Computed values

Cu₂S (F-43m, cubic); PBE (remark: doubtful); density of states within about 0.2 eV of the Fermi energy: 0.074 states/eV per atom
beta-AlLiO₂, at the lattice parameters of LiGaO₂; PBEsol; average nearest-neighbor distance: 1.844 Å; average nearest-neighbor distance at the 4-coordinate Al site: 1.788 Å
Nb3CrSe6 (P6322); PBEsol; atomic volume: 19.2 Å3/atom
PdNaPSe₄ (I4/mcm, tetragonal), under biaxial strain of -1% in the (100) plane; PBEsol; directional harmonic mean hole mass ⟨1/mh*⟩⁻¹: 1.044 m₀; strain energy per atom: 1.192 meV atom⁻¹; average of the two in-plane principal stresses (tension taken as positive): -0.660 GPa
HfTiCrN₃ (Imm2, orthorhombic), under biaxial strain of +1% in the (001) plane; BLYP; magnetic moment per atom: 0.32 μB per atom
Al₃GaSb₄ (Cc, monoclinic); LDA; me*: 0.07 m₀
AlYSc₂O₆ (R3, rhombohedral); MACE-MPA-0 (machine-learned potential) (remark: without LO-TO splitting); highest optical phonon frequency at Γ: 649 1/cm
Pd₂Ca₂Ge (Fdd2, orthorhombic); CHGNet 0.3.0 (machine-learned potential); atomic volume: 21.8 Å3/atom
CdSrF₄ (P4/mmm, tetragonal); PBEsol; minimum optical phonon frequency ω_min at the Γ point (imaginary modes negative): 109.9 1/cm; mean electronic dielectric constant ε∞: 2.566; mean long-wavelength refractive index: 1.602; birefringence n∥ − n⊥ relative to the optic axis: -0.006
Cu₃PTe₄ (I-42m, tetragonal); r²SCAN; density of states within about 0.2 eV of the Fermi energy: 0.151 states/eV per atom
Y2AlN3 (P63mc); SevenNet-0 (machine-learned potential); C44: 40.26 GPa
Sc₂S₂Se (I-4m2, tetragonal); LDA; calculated energy gap: 0.28 eV